DFT results

r2SCAN+rVV10 run on EtSH adsorbed on W(110), with half a layer of O in threefold hollows (2×1), coverage 0.88 per nm², intact (remark: at best metastable, as a reacted form is lower in r2SCAN+rVV10) finished: shortest adsorbate–surface S–W distance = 2.43 Å, largest change in d(S–C) from the free to the adsorbed molecule = 0.015 Å, largest change in d(S–H) from the free to the adsorbed molecule = 0.012 Å
HSE06 at r2SCAN's lattice run on C-type yttria, Si atom occupying an Y lattice site, charge +1, C2 symmetry, local vibrational mode: the 2nd highest of 4 (remark: its lab check passed, but had no case like this) finished: harmonic frequency ω = 773 cm-1
B2GP-PLYP-D3(BJ)//ωB97X-D3(BJ) run on gaseous NO2, name: nitrogen dioxide (remark: not checked against measurements) finished: ionization energy without geometry relaxation = 11.11 eV, adiabatic ionisation potential (AIP) = 9.52 eV, VEA = 1.21 eV, vertical detachment energy of the anion = 2.71 eV
HSE06 (partly with r2SCAN force constants) + T-matrix and Boltzmann transport run on C (Fd-3m), interstitial H, neutral, 1 unpaired electron, 1e20 defects/cm³ (remark: the same calculation in r2SCAN missed its lab check; leaves out scattering by the defect's spin or reorientation; from a small supercell, whose images affect the defect strongly) finished: average inverse relaxation time for phonon-defect scattering at 4 THz = 0.062 ns⁻¹, average inverse relaxation time for phonon-defect scattering at 6 THz = 0.34 ns⁻¹, average inverse relaxation time for phonon-defect scattering at 8 THz = 1.2 ns⁻¹, average inverse relaxation time for phonon-defect scattering at 12 THz = 10 ns⁻¹, average inverse relaxation time for phonon-defect scattering at 16 THz = 87 ns⁻¹, average inverse relaxation time for phonon-defect scattering at 24 THz = 68 ns⁻¹
DFT (r2SCAN) run on amorphous phase of InGaZnO4 (3 K/ps quench), O atom (bonded to 2 In, 1 Ga and 1 Zn; 2.86 Å from the defect) at interstitial H (charge -1; as H on metal; nearest metals In at 1.9 Å, In at 2.0 Å, Ga at 2.7 Å, Ga at 2.8 Å and Zn at 3.0 Å) (remark: not checked against measurements; a learned potential made the glass; usually not the lowest form at this charge; without the cell's charged background, about 0.2 eV higher per unit of positive charge; with the core hole its sign may differ) finished: initial-state ΔBE(O 1s) vs. the O mean in the defect-free film = -0.16 eV, initial-state oxygen 1s core-electron binding energy minus that of the same atom without the defect = -0.22 eV
binary-encounter-Bethe (BEB) theory on Hartree-Fock orbitals with an ωB97M-V threshold run on gaseous SeCl(NH2), name: amidochloroselenium (remark: not checked against measurements) finished: total ionisation cross section σ_ion for 70 eV electrons = 9.64 Å², total ionisation cross section σ_ion for 100 eV electrons = 9.20 Å², total ionisation cross section σ_ion for 200 eV electrons = 7.09 Å², total ionisation cross section σ_ion for 500 eV electrons = 4.06 Å², total ionisation cross section σ_ion for 1000 eV electrons = 2.43 Å²
ωB97M-V//ωB97X-D3(BJ) run on gas-phase dissociative ionization e⁻ + SeCl(NHMe) → SeCl + NHMe⁺ (rearranged) + 2 e⁻ (remark: not checked against measurements) finished: thermochemical reaction threshold ΔE(0 K) = 8.40 eV
DFT (PBEsol) run on wurtzite Al0.67Sc0.33N co-doped with Be on 4.17% of cation sites and O on 4.17% of anion sites, fully relaxed, single Al30Sc16Be2N46O2 SQS, single domain (remark: not checked against measurements) finished: stress-form piezoelectric constant (e33) = 2.81 C/m², stress-form piezoelectric constant (e31) = -0.67 C/m², stress-form piezoelectric constant (e15) = -0.22 C/m², e31,f = -2.63 C/m²
r2SCAN+rVV10 run on short-circuited ZrB2(0001)/AlN(0001)/ZrB2(0001) capacitor with a wurtzite film and B-terminated electrodes, 8-cation-layer film, ZrB2 (AlB2 structure) strained to the film lattice, abrupt monodomain model, polarization pointing from the first layer to the last (remark: not checked against measurements) finished: average Bader charge of the cations in cation plane 1 = 2.40 e, average Bader charge of the cations in cation plane 2 = 2.40 e, average Bader charge of the cations in cation plane 3 = 2.40 e, average Bader charge of the cations in cation plane 4 = 2.40 e, average Bader charge of the cations in cation plane 5 = 2.40 e, average Bader charge of the cations in cation plane 6 = 2.40 e
r2SCAN ΔSCF on HSE06 geometries run on fully strained Al0.25Ga0.75N on (0001) GaN, N atom (bonded to 4 Ga at 1.94 to 1.96 Å; 5.0 Å from the defect's centre; 1.0 Å into the GaN from the interface at the N face (000-1) of GaN) at interstitial H (charge -1; 0.3 Å into the Al0.25Ga0.75N from the interface at the N face (000-1) of GaN) in a stack (remark: atoms' shifts narrowly missed their lab check; one small model of the interface; the alloy is an ordered stand-in) finished: N 1s core-level shift (CLS) referenced to the same atom in the defect-free cell = -0.28 eV
rev-vdW-DF2 run on the reaction cyclo[C(CH)CHCHCHCH]* → cyclo[C(C)CHCHCHCH]* + H* on Ir(211) (remark: this method missed its lab check) finished: activation energy from the adsorbed reactant = 0.39 eV
DFT (r2SCAN) run on Ga2O3 in the amorphous phase, O atom (neighbours Ga at 1.88 Å (which has 4 O), Ga at 1.88 Å (4 O), Ga at 1.97 Å (4 O); 2.52 Å from the defect) at an O vacancy holding one H (charge +1; as H on metal; the missing O was bonded to 3 Ga; nearest metals Ga at 1.7 Å, Ga at 1.9 Å, Ga at 2.5 Å, Ga at 3.1 Å and Ga at 3.5 Å) (remark: not checked against measurements; a learned potential made the glass; without the cell's charged background, about 0.2 eV higher per unit of positive charge; with the core hole its sign may differ) finished: initial-state ΔBE(O 1s) vs. the O mean in the defect-free film = 0.33 eV, initial-state oxygen 1s core-electron binding energy minus that of the same atom without the defect = 0.62 eV
optB88-vdW//rev-vdW-DF2 run on bond-breaking step RuOF* → RuF* + O* on oxygen-precovered ruthenium (0001), 3.9 O nm⁻², surface cell area 1.02 nm² (remark: the same calculation in rev-vdW-DF2 missed its lab check on clean surfaces' barriers) finished: activation energy from the adsorbed reactant = 0.34 eV, activation energy of the reverse reaction from the separately adsorbed products = 0.53 eV, ΔETS relative to the clean surface (gas-phase reference for both) = 0.76 eV
harmonic transition-state theory on rev-vdW-DF2 run on reaction Pt(CH3)(Cp)* → Pt(Cp)* + CH3* on Si-terminated PtSi(011) (axes b < a < c) (remark: this method missed its lab check on barriers; the surface itself rearranges; the saddle is mainly another motion than the bond's breaking) finished: base-10 logarithm of the forward reaction rate constant in s⁻¹ at 200 °C = 9.6, base-10 logarithm of the forward reaction rate constant in s⁻¹ at 300 °C = 10.2, base-10 logarithm of the forward reaction rate constant in s⁻¹ at 400 °C = 10.6
ωB97M-V//r2SCAN+rVV10 run on WCl5 adsorbate on a hydroxylated α-Al2O3(0001) surface with a bridging OH coverage of 15.3 per nm², coverage 0.73 per nm², reacted: WOHCl5 (with OH from the surface, unbound) (remark: not checked against measurements; other products may be lower) finished: reactive adsorption energy E_ads vs. gas-phase adsorbate (more negative = stronger binding) = -1.51 eV
transition-state theory on optB88-vdW//r2SCAN+rVV10 run on chlorinated m-HfO2(-111) (2.3 terminal Cl/nm², 6.9 bridging Cl/nm²), bis(ethylcyclopentadienyl)ruthenium adsorbed, 1.31 nm² supercell (remark: not checked against measurements; includes the strain of a crowded layer) finished: Arrhenius activation energy of molecular desorption at 250 °C = 0.76 eV, log10 of the first-order rate constant for molecular desorption in s⁻¹ at 150 °C = 8.3, log10 of the first-order rate constant for molecular desorption in s⁻¹ at 250 °C = 10.1, log10 of the first-order rate constant for molecular desorption in s⁻¹ at 350 °C = 11.2, log10 of the first-order rate constant for molecular desorption in s⁻¹ at 450 °C = 12.1
r2SCAN+rVV10//rev-vdW-DF2 run on HF adsorbed on Si-terminated tetragonal WSi2(112) (remark: the same calculation in rev-vdW-DF2 missed its lab check) finished: adsorbate binding energy (negative = attractive) = -0.30 eV
r2SCAN-D4//ωB97X-D3(BJ) run on Cl⁻ formation from gaseous SiH2Cl by electron-induced ion-pair dissociation, leaving SiH2⁺ (remark: not checked against measurements) finished: thermochemical reaction threshold ΔE(0 K) = 9.34 eV
DFT (PBEsol) run on hexagonal TbScO3 with 4H stacking, zero applied stress (remark: not checked against measurements; the 4H hexagonal cell's phonons weren't tested) finished: energy difference ΔE relative to the perovskite structure = 487.8 meV per formula unit
B2GP-PLYP-D3(BJ)//ωB97X-D3(BJ) run on gas-phase dissociation AlCl(OiPr) → AlCl + OiPr (remark: not checked against measurements) finished: bond strength (BDE, 0 K) = 2.96 eV
PBEsol ΔSCF on r2SCAN+rVV10 geometries run on amorphous SiO2 with 4.1 OH per nm², Zr atom (in C11H24N3Zr; bonded to 3 N and 5 C, and to O of the surface) of reacted ZrCp(NMe2)3 (turned into C11H24N3Zr (with H from the slab, on O)), coverage 0.69 per nm² (remark: not checked against measurements; one small patch, and a learned potential made the glass; the surface is metastable, as it has a lower form; other products may be lower; less sure for a transition metal in a compound) finished: core-level Zr 3d5/2 binding-energy shift (relative to Zr bonded to 3 N and 5 C in gaseous ZrCp(NMe2)3) = 0.44 eV
HSE06 + Boltzmann transport with a constant mean free path run on rhombohedral LaRh3 (R-3m, no. 166), r2SCAN lattice parameters and atomic positions (remark: the same calculation in r2SCAN missed its lab check) finished: 295 K Hall concentration (unsigned, from the mean Hall coefficient) = 9.95 ×10²² cm⁻³, μH/λ at 295 K (mean free path λ in nm) = 0.530 cm² V⁻¹ s⁻¹
r2SCAN on PBEsol geometries run on amorphous phase of TiSi2, from a melt-quench simulation (remark: a learned potential made the glass) finished: rough relative contribution of titanium to the PDOS at the Fermi level = 82 %, rough relative contribution of silicon to the PDOS at the Fermi level = 18 %
rev-vdW-DF2 on r2SCAN+rVV10 geometries run on ZrO2 glass, one He atom, most stable site in a single supercell, center 2.38 Å from the nearest unperturbed host atom, shortest guest–host distance d(He–O) = 2.45 Å (remark: not checked against measurements; a learned potential made the glass) finished: E_sol (vs. free gas, < 0 if bound) = 0.21 eV
r2SCAN+rVV10 run on strontium-doped HfO2 in the polar Pca2_1 phase, Sr on 3.12% of cation sites with compensating V_O on 1.56% of O sites, (111) film, in-plane biaxial strain +3%, a single quasi-random Hf31SrO63 configuration finished: volume/cation = 34.50 Å³, average polar distortion amplitude per anion, measured from the fluorite positions = 0.241 Å, average in-plane stress (positive = tensile, negative = compressive) = 8.7 GPa
transition-state theory on rev-vdW-DF2//r2SCAN+rVV10 run on clean (111) surface of copper, reaction RuCpEt(CO)2 → C9H9O2Ru* + H* (by C-H scission; RuCpEt(CO)2 = dicarbonyl(cyclopentadienyl)(ethyl)ruthenium), surface cell area 0.88 nm², p = 10 Pa (remark: this method missed its lab check on sticking probabilities; a lower path may exist; assumes that the H is carried off; with estimated vibrations) finished: log10 of net reaction events per site per second at 150 °C, disregarding competing reactions = -11.4, log10 of net reaction events per site per second at 250 °C, disregarding competing reactions = -9.6, log10 of net reaction events per site per second at 350 °C, disregarding competing reactions = -8.3, log10 of net reaction events per site per second at 450 °C, disregarding competing reactions = -7.4
r2SCAN+rVV10 run on hydroxyl-covered hexagonal La2O3(0001) bearing 10.0 OH groups per square nanometer, surface O atom (bonded to H and 2 La, and to Mo of the adsorbate; donating an H bond to O; 0.3 Å below the adsorbate-free surface's top heavy atom) beside the adsorbed product of the step O-H* + MoO2Cl2 → O-MoO2Cl* + HCl, adsorption density 0.83 nm⁻² (remark: one of several forms of this termination; the surface is metastable, as it has a lower form; the product may have lower forms) finished: internuclear distance of the oxygen-hydrogen bond = 0.97 Å, shortest O–La bond length = 2.60 Å, length of the longest oxygen–lanthanum bond = 2.67 Å, surface–adsorbate O–Mo bond length = 2.08 Å, H-to-acceptor separation in the H bond donated to oxygen = 2.11 Å
a collision-limit estimate on ωB97M-V//PBE0-D3(BJ) with Lindemann falloff run on the gas-phase reaction AlH(CH3)Br → Al(CH3)Br + H (remark: not checked against measurements) finished: log₁₀ kub (s⁻¹), upper bound at T = 300 °C and p(N2) = 100 Pa = -16.0
DFT (LDA) run on monoclinic Hf0.5Zr0.5O2, space group P21/c, with La on 12.5% and W on 6.25% of cation sites, cell and ions relaxed to zero stress, single Hf13Zr13La4W2O64 SQS cell (remark: the monoclinic phase is strongly distorted; linear only in small fields) finished: mean static k value at fixed strain = 25.5, minimum principal static dielectric constant (clamped, constant strain) = 19.2, intermediate principal static dielectric constant at constant strain = 26.7, ε_max^S (static, largest principal value) = 30.7
optB88-vdW//rev-vdW-DF2 run on N2H4(ads) → NH2NH(ads) + H(ads) on Mo(110) at a Cl precoverage of 8.9 nm⁻², surface cell area 1.12 nm² (remark: not checked against measurements; the layer rearranges into a higher form than its reference, and a lower one may exist) finished: surface reaction energy ΔE, each adsorbate in its own cell = -0.38 eV
HSE06 + a hydrogenic model with r2SCAN's band mass run on beta-molybdenum disilicide, Sb atom occupying a Si lattice site (remark: an unsure finite-size correction; this method missed its lab check) finished: ε(+/0) − Ev = 0.54 eV, Ec − ε(+/0) = 0.00 eV
LAK run on V_O in a monoclinic-HfO2(001) stack between Ti3AlC(001) electrodes, interface 2, m-HfO2 side, 7.5 Å from the electrode's surface plane, site bonded to 3 Hf, 7.5×10¹³ /cm² (remark: one site in one model; far spins add noise; not checked against measurements) finished: defect formation energy at the electrode Fermi level, referenced to O2 molecules = 6.77 eV, energy change on transferring O from this site to an interstitial site within the gate metal (negative if favorable) = 2.93 eV, ΔE_scav for O from this site into a C vacancy already present in the electrode (< 0 favourable) = 1.61 eV, E(O moved to nearer interface) − E(O at this site) = 1.53 eV